Simulation summary

According to AM05, the lead zirconium titanium oxide Pb2ZrTiO6 (P4mm) ((001) plane strained biaxially by +1.6%, remaining dimensions unchanged) has a strain energy per atom of 5.840 meV/atom and an average of the two in-plane principal stresses (tension taken as positive) of 4.552 GPa.
According to PET-MAD-S 1.6 (machine-learned potential), LuTiO3Cl (C2/m) (+0.8% biaxial strain in the (010) plane) has a strain energy per atom of 0.867 meV/atom and an average of the two in-plane principal stresses (tension taken as positive) of 1.187 GPa.
At the PET-MAD-S 1.6+D3(BJ) (machine-learned potential) level, SnMgGe2N4 (Cm) (+2.4% (001) biaxial strain) shows a strain energy per atom of 9.883 meV/atom and an average of the two in-plane principal stresses (tension taken as positive) of 4.896 GPa.
According to CHGNet 0.3.0 (machine-learned potential), the gallium aluminum nitride Ga2AlN3 (Immm) (uniaxially strained by +1% along [001], zero transverse strain) has a strain energy per atom of 0.842 meV/atom and a uniaxial stress (tension positive) of 3.077 GPa.
At the PBEsol level, Cu4OS (P-43m) (+2% uniaxial strain along [111]) shows a strain energy per atom of -0.062 meV/atom and a uniaxial stress (tension positive) of -0.081 GPa.
According to PET-OMat-S (machine-learned potential), SnGeTe2 (P4/mmm) (+1% biaxial strain in the (001) plane) has a strain energy per atom of 2.162 meV/atom and an average of the two in-plane principal stresses (tension taken as positive) of 1.121 GPa.
According to PET-OMat-S (machine-learned potential), Ga6As3PSb2 (P1) (+1.5% (001) biaxial strain) has a strain energy per atom of 4.383 meV/atom and an average of the two in-plane principal stresses (tension taken as positive) of 1.821 GPa.
At the PET-OMat-S (machine-learned potential) level, the cesium tin sulfide Cs4SnS4 (P-43m) (+1.2% (001) biaxial strain) shows a strain energy per atom of 0.639 meV/atom and an average of the two in-plane principal stresses (tension taken as positive) of 0.201 GPa.